Task: estimate the GGA-PBEsol result for monoclinic Sc4La2As2S [Cm] (-2.4% biaxial strain in the (001) plane, other dimensions held).
Answer: theoretical electronic band gap 0.00 eV

Q: What does r²SCAN-L give for rhombohedral Ag4Nb [R-3m]?
A: The theoretical electronic band gap is 0.00 eV.

Q: What does ωB97X give for Rb2AgRhCl6 [Fm-3m]?
A: The theoretical electronic band gap is 7.42 eV.

Q: What does PBEsol+SOC give for spinel nickel orthogermanate?
A: The theoretical electronic band gap is 0.67 eV.

Task: estimate the GAM result for Sn6Ge7Pb3 [Pm].
Answer: theoretical electronic band gap 0.00 eV

Task: estimate the GGA-PBEsol result for trigonal ordered V3Te0.5Se0.5 [P3].
Answer: theoretical electronic band gap 0.00 eV

Q: What does GGA-PBEsol give for Ge3AsO4F3 [R3] (at 8 GPa)?
A: The theoretical electronic band gap is 2.93 eV.

Task: estimate the r²SCAN result for tetragonal Ga5IrLa [P4/mmm] (on the lattice of LaCoGa5).
Answer: theoretical electronic band gap 0.00 eV

Q: What does HSE06+D3(BJ) give for triclinic C8H26Al2N4 [P-1] (at 6 GPa)?
A: The theoretical electronic band gap is 5.23 eV.

Q: What does GAM give for BiFeO3 [R3c] (remark: not the ground state)?
A: The theoretical electronic band gap is 0.93 eV.

Q: What does BEEF-vdW give for cubic FeCaSrGeO6 [F-43m] (on the lattice of SrCaFeSnO6)?
A: The theoretical electronic band gap is 0.00 eV.

Task: estimate the TM result for tetragonal Pt4Mg2SrSi4 [I-42m] (at 5 GPa).
Answer: theoretical electronic band gap 0.00 eV